Q: What does MACE-MPA-0 (machine-learned potential) give for CdGa2SiO6 in R3?
A: The elastic constant C44 is 47.44 GPa, the highest zone-centre vibration of the computed cell is 720.5 cm⁻¹, the Poisson's ratio (Hill average) is 0.335, the longitudinal speed of sound in a polycrystal is 6.628 km/s, the transverse speed of sound in a polycrystal is 3.302 km/s and the elastic Debye temperature is 507.1 K.

Q: What does MACE-MPA-0 (machine-learned potential) give for tetragonal YPt6Sb in P4/mmm?
A: The elastic constant C44 is 56.44 GPa, the Poisson's ratio (Hill average) is 0.389, the longitudinal speed of sound in a polycrystal is 3.963 km/s, the transverse speed of sound in a polycrystal is 1.690 km/s and the elastic Debye temperature is 219.9 K.

Task: estimate the PET-OMat-S (machine-learned potential) result for tetragonal LuScSe2 in P4/mmm.
Answer: elastic constant C44 5.09 GPa, Poisson's ratio (Hill average) 0.368, longitudinal speed of sound in a polycrystal 3.816 km/s, transverse speed of sound in a polycrystal 1.744 km/s and elastic Debye temperature 210.2 K

Q: What does MACE-MPA-0 (machine-learned potential) give for tetragonal CdHg4Se5 in I-4?
A: The elastic constant C44 is 20.24 GPa, the Poisson's ratio (Hill average) is 0.350, the longitudinal speed of sound in a polycrystal is 2.840 km/s, the transverse speed of sound in a polycrystal is 1.363 km/s and the elastic Debye temperature is 145.3 K.

Q: What does PET-OMat-S (machine-learned potential) give for tetragonal LiPtH in P4/mmm?
A: The elastic constant C44 is 29.22 GPa, the Poisson's ratio (Hill average) is 0.296, the longitudinal speed of sound in a polycrystal is 3.935 km/s, the transverse speed of sound in a polycrystal is 2.118 km/s and the elastic Debye temperature is 323.2 K.

Task: estimate the PET-OMAD-S (machine-learned potential) result for rhombohedral Sc3C2 in R-3c.
Answer: elastic constant C44 83.49 GPa, Poisson's ratio (Hill average) 0.266, longitudinal speed of sound in a polycrystal 8.074 km/s, transverse speed of sound in a polycrystal 4.556 km/s and elastic Debye temperature 613.2 K

Task: estimate the PET-OMat-S (machine-learned potential) result for Ga3AlN2P2 in R3m.
Answer: elastic constant C44 54.78 GPa, Poisson's ratio (Hill average) 0.259, Vickers hardness (empirical estimate) 8.591 GPa, longitudinal speed of sound in a polycrystal 6.434 km/s, transverse speed of sound in a polycrystal 3.671 km/s and elastic Debye temperature 481.7 K

Task: estimate the r2SCAN meta-GGA result for cubic MgGd3O in Pm-3m (remark: not the ground state).
Answer: elastic constant C44 39.05 GPa, largest spin moment on one atom 7.146 μB, Poisson's ratio (Hill average) 0.284, longitudinal speed of sound in a polycrystal 3.889 km/s, transverse speed of sound in a polycrystal 2.135 km/s and elastic Debye temperature 247.6 K

Q: What does PET-OMat-S (machine-learned potential) give for rhombohedral Mg2HgZn2Te5 in R3m?
A: The elastic constant C44 is 12.72 GPa, the Poisson's ratio (Hill average) is 0.323, the longitudinal speed of sound in a polycrystal is 3.309 km/s, the transverse speed of sound in a polycrystal is 1.691 km/s and the elastic Debye temperature is 175.8 K.

Q: What does PET-OMat-S (machine-learned potential) give for tetragonal Ni2CuAl in I-4m2?
A: The elastic constant C44 is 95.24 GPa, the Poisson's ratio (Hill average) is 0.340, the longitudinal speed of sound in a polycrystal is 5.698 km/s, the transverse speed of sound in a polycrystal is 2.805 km/s and the elastic Debye temperature is 414.4 K.

Task: estimate the rVV10 result for rhombohedral Zr3TiSe8 in R-3m.
Answer: elastic constant C44 2.82 GPa and Poisson's ratio (Hill average) 0.320

Q: What does SevenNet-l3i5 (machine-learned potential) give for GdTeSe2O in P4/nmm?
A: The elastic constant C44 is 13.76 GPa, the Poisson's ratio (Hill average) is 0.336, the longitudinal speed of sound in a polycrystal is 3.639 km/s, the transverse speed of sound in a polycrystal is 1.808 km/s and the elastic Debye temperature is 212.7 K.